Calculated properties

crystal; system; theory; remark; result
In-Ga-Zn oxide (amorphous, 1:2:1 metal atomic ratio); "O atom (neighbours Ga at 1.82 Å (which has 4 O), Ga at 1.87 Å (4 O), In at 2.27 Å (6 O); 2.66 Å from the defect) at an O vacancy (charge +2; the missing O was bonded to 2 Ga and 1 Zn; nearest metals Ga at 2.5 Å, Zn at 2.7 Å, Ga at 2.7 Å, Ga at 2.9 Å and Ga at 3.1 Å)"; HSE06 ΔSCF on r2SCAN geometries; "not checked against measurements; a learned potential made the glass; without the cell's charged background, about 0.2 eV higher per unit of positive charge"; core-level O 1s binding-energy shift (relative to its element's mean in the defect-free film) 0.57 eV
amorphous InGa₃Zn₂O₈ with an amorphous Al₂O₃ overlayer; "O atom (bonded to 1 Al at 1.78 Å, 1 Ga at 1.87 Å and 1 In at 2.35 Å; bonded to the added Al; 3.9 Å into the amorphous InGa3Zn2O8 from the interface) at Al on Ga's site (charge 0; 2.1 Å into the amorphous InGa3Zn2O8 from the interface) in a stack"; PBEsol ΔSCF on HSE06 geometries; "atoms' shifts narrowly missed their lab check; one small model of the interface"; "core-level O 1s binding-energy shift (relative to the mean line inside the amorphous InGa3Zn2O8 without the defect) -0.18 eV; initial-state part of the O 1s shift (relative to the mean line inside the amorphous InGa3Zn2O8 without the defect) -0.37 eV; final-state (screening) part of the O 1s shift (relative to the mean line inside the amorphous InGa3Zn2O8 without the defect) 0.19 eV"
amorphous In-Ga oxide (In:Ga = 1:5); "O atom (of a hydroxyl; neighbours Ga at 1.90 Å (which has 4 O), In at 2.27 Å (6 O), In at 2.35 Å (6 O); H at 0.972 Å; 0.97 Å from the defect) at interstitial H (charge +1; as a hydroxyl; nearest metals Ga at 2.3 Å, In at 2.6 Å, Ga at 2.7 Å, In at 2.9 Å and In at 2.9 Å)"; HSE06 ΔSCF on r2SCAN geometries; "a learned potential made the glass; without the cell's charged background, about 0.2 eV higher per unit of positive charge"; core-level O 1s binding-energy shift (relative to its element's mean in the defect-free film) 1.91 eV
hexagonal La₂O₃; hafnium atom occupying a lanthanum lattice site adjacent to the hydrogen interstitial, charge 0, on the O site with 4 La at 2.37 to 2.45 Å, atom: O with 4 La at 2.31 to 2.59 Å and 3 O at 2.86 to 2.87 Å, part of the defect; HSE06 ΔSCF on r2SCAN geometries; such values missed their lab check; core-level O 1s binding-energy shift (relative to the mean over O's sites in the perfect crystal) -0.17 eV